In-Zn-O in the amorphous phase (In:Zn at. ratio 1:1), In atom (bonded to 6 O at 2.11 to 2.29 Å), defect-free quenched configuration #6 by HSE06 on r2SCAN geometries (remark: such values missed their lab check, which had only other elements; a learned potential made the glass) => quadrupole coupling C_Q of ¹¹⁵In 100 MHz